Simulation summary

Within r2SCAN meta-GGA, Y substituting for Sr (14-fold site) in Ba2Sr3InGa5 (P-6m2) (1 in 12) is found to have an energy of substitution of 0.08 eV.
Within r²SCAN+D3(BJ), a vanadium-for-W substitution (next to 5 S and 1 Te) in a sheet of ordered WS1.5Te0.5 (substitution level 1/12) (remark: doubtful) is found to have an electron affinity (EA) of 5.68 eV.
the (100) MgMnSi surface (No. 129) (thickness t = 9.5 Å) was studied in r2SCAN meta-GGA (remark: doubtful), where its specific surface energy equals 1.37 J/m^2.
The In_Sn defect (site 2 of 3) in VSn3S6Se2 (No. 10) (substitution level 1/6) was studied in rVV10, where its electronic DOS in a window of about ±0.4 eV centered on the Fermi energy equals 0.417 states/eV per atom, its spin polarisation in the vicinity of the Fermi level equals 37.73 %, its total magnetization of the cell equals 0.954 μ_B and its largest atomic spin magnetic moment equals 0.689 μ_B.
Within r²SCAN-L, the (110) Na3BrI2 surface (No. 139) (thickness t = 9.4 Å) is found to have an IP of 6.12 eV.
The v_C (q = 0) defect (site 2 of 2) in Si8C7Ge (No. 216) (periodic cell with 64 atoms) was studied in TPSS (remark: doubtful), where its total magnetization of the cell equals 0.219 μ_B and its largest atomic spin magnetic moment equals 0.013 μ_B.
The As_Ti defect in Ti2Ag (No. 139) (substitution level 1/18) was studied in HSE06 hybrid DFT, where its electronic DOS in a window of about ±0.4 eV centered on the Fermi energy equals 0.510 states/eV per atom.
Within HSE06 hybrid DFT, a neutral H interstitial in Hf2AlN MAX phase (P63/mmc) (32-atom cell, from the pure elements) (remark: doubtful: it includes the strain energy of another functional's geometry) is found to have a formation energy E_f of -0.02 eV.
Within SevenNet-0 (machine-learned potential), As substituting for S (site 1 of 4) in Tl3Cu3Ta2S8 (P1) (1 in 16) is found to have an energy of substitution of 1.38 eV.
HfZrTi2S8 (No. 2) was studied in MS1 (remark: doubtful: it includes the strain energy of another functional's geometry), where its energy relative to the composition-weighted average of ZrTiS4 and HfTiS4 in their C2/m forms equals 0.743 meV atom⁻¹.
Ir2AuZn3 (No. 65) was studied in r²SCAN+SOC, where its electronic DOS in a window of about ±0.4 eV centered on the Fermi energy equals 0.225 states/eV per atom.
Within MEAM (force field), Mn2Fe2Co (No. 160) is found to have an elastic stiffness constant C44 of 37.78 GPa, a Poisson's ratio νH in the Hill approximation of 0.368, a speed of sound (longitudinal, polycrystalline) of 5.394 km s⁻¹, a transverse sound velocity vt of the polycrystalline aggregate of 2.466 km s⁻¹ and a Debye temperature from elastic constants of 362.9 K.
The (100) surface of HfO2 (C2/m) (7.7 Å film) was studied in DFT (PBEsol), where its specific surface energy equals 1.14 J/m^2.
The (110) surface of MoIr3Al2 (P4/mmm) (12.2 Å film) was studied in MS-B86bl, where its calculated electronic band gap equals 0.00 eV.
the (001) GdRuO4 surface (No. 14) (thickness t = 7.2 Å) was studied in r2SCAN meta-GGA (remark: not the ground state; doubtful: the run may have ended in a false, metastable or unconverged electronic or spin state), where its net spin moment equals 1.25 μB per atom.
LiCd2GaS4 (No. 121) was studied in MACE-MPA-0 (machine-learned potential), where its G_VRH equals 18.65 GPa, its Hill-averaged Young's modulus equals 49.08 GPa, its elastic stiffness constant C11 equals 56.85 GPa, its elastic stiffness constant C12 equals 34.54 GPa, its elastic stiffness constant C13 equals 38.77 GPa and its elastic stiffness constant C33 equals 62.66 GPa.